Calculated properties

formula; symmetry; theory; result
orthorhombic Pb2HfO4; Pbam, No. 55; r2SCAN+rVV10; "ρ 8.89 g/cm³; formation energy with respect to competing phases 30 meV atom⁻¹; E_coh 5.82 eV per atom"
rhombohedral Fe2Be15B2; R-3m, No. 166; r2SCAN; "ρ 3.08 g/cm³; formation energy with respect to competing phases 19 meV atom⁻¹; E_coh 4.21 eV per atom; Fermi-level density of states 0.06 per eV per atom"